First-principles data

At the r2SCAN+rVV10 level, a single Mo adatom on Cu(100) under 1.5% of biaxial compression shows a minimum adatom–Cu distance at the TS of the lowest-barrier hop of 2.50 Å, a Δz from the clean surface's topmost atom, at the saddle point of the hop with the lowest activation energy of 2.06 Å, a q_Bader at the saddle point of the easiest hop of 0.36 e and a magnitude of the Hirshfeld atomic spin population N↑ − N↓ of the adatom at the easiest hop's saddle point of 4.37 μ_B.